Computed values

With PBE0-D3(BJ) on r2SCAN+rVV10 geometries, we obtain for the reaction Hf-O + HBr → Hf-Br + H-O of one molecule with one Hf-O bond in HfSiO4 in the amorphous state (at one 2.11 Å bond picked as typical, with the attacked Hf bonded to 6 O, and the leaving O to 1 Si and 2 Hf at angles of 92° and 135° to the bond) (remark: a learned potential made the glass; the attacked bond doesn't fully break) a computed Γ-point band gap of the cell at the transition state of 5.75 eV and a computed supercell band gap at Γ in the product state of 5.88 eV. Calculations on the reaction P-O + CH3OH → P-OCH3 + H-O of one molecule with one P-O bond in BPSG with an atomic ratio B:P:Si = 3:2:14 (modeled as Si28B6P4O75) (at one 1.57 Å bond picked as typical, with the attacked P bonded to 4 O, and the leaving O to 1 P and 1 Si at an angle of 163° to the bond) with PBE0-D3(BJ) on r2SCAN+rVV10 geometries (remark: the glass is a bond-switching model) yield a computed E_g (Γ point, unreacted cell without the molecule) of 7.81 eV, a computed zone-center band gap of the supercell with the intact molecule next to the reaction site of 6.43 eV and a computed supercell band gap at Γ in the product state of 7.73 eV. With r2SCAN+rVV10, we obtain for the reaction Hf-N + H2 → Hf-H + H-N of one molecule with one Hf-N bond in Hf2Si2O5N2 in the amorphous state (at one 2.22 Å bond picked as typical, with the attacked Hf bonded to 3 O and 4 N, and the leaving N to 4 Hf at angles of 94°, 112° and 113° to the bond) (remark: a learned potential made the glass; the attacked bond doesn't fully break) a computed Γ-point band gap of the cell at the transition state of 3.21 eV and a computed supercell band gap at Γ in the product state of 3.17 eV. With PBE0-D3(BJ) on r2SCAN+rVV10 geometries, we obtain for the reaction Si-O + HBr → Si-Br + H-O of one molecule with one Si-O bond in SiOₓ (amorphous, x = 1.75, cell formula Si40O70) (at one 1.63 Å bond picked as typical, with the attacked Si bonded to 4 O, and the leaving O to 2 Si at an angle of 137° to the bond) (remark: the glass is a bond-switching model) a computed E_g (Γ point, unreacted cell without the molecule) of 6.54 eV, a computed zone-center band gap of the supercell with the intact molecule next to the reaction site of 6.55 eV, a computed Γ-point band gap of the cell at the transition state of 6.19 eV and a computed supercell band gap at Γ in the product state of 6.51 eV. Calculations on the reaction B-N + HCl → B-Cl + H-N of one molecule with one B-N bond in amorphous BN with sp² bonding (at one 1.44 Å bond picked as typical, with the attacked B bonded to 3 N, and the leaving N to 3 B at angles of 110° and 119° to the bond) with PBE0-D3(BJ) on r2SCAN+rVV10 geometries (remark: the glass is a bond-switching model) yield a computed E_g (Γ point, unreacted cell without the molecule) of 4.03 eV, a computed zone-center band gap of the supercell with the intact molecule next to the reaction site of 4.05 eV and a computed supercell band gap at Γ in the product state of 4.02 eV. Calculations on the reaction B-O + HCl → B-Cl + H-O of one molecule with one B-O bond in borosilicate glass (Si30B8O72 model, Si:B = 15:4) (at one 1.37 Å bond picked for a low product, with the attacked B bonded to 3 O, and the leaving O to 2 B at an angle of 130° to the bond) with r2SCAN+rVV10 (remark: the glass is a bond-switching model) yield a computed E_g (Γ point, unreacted cell without the molecule) of 6.21 eV, a computed zone-center band gap of the supercell with the intact molecule next to the reaction site of 6.17 eV, a computed Γ-point band gap of the cell at the transition state of 5.47 eV and a computed supercell band gap at Γ in the product state of 6.15 eV. With PBE0-D3(BJ) on r2SCAN+rVV10 geometries, we obtain for the reaction Ge-S + HCl → Ge-Cl + H-S of one molecule with one Ge-S bond in GeS2 in the amorphous state (at one 2.14 Å bond picked for a low product, with the attacked Ge bonded to 3 S, and the leaving S to 2 Ge at an angle of 104° to the bond) (remark: a learned potential made the glass) a computed E_g (Γ point, unreacted cell without the molecule) of 2.79 eV.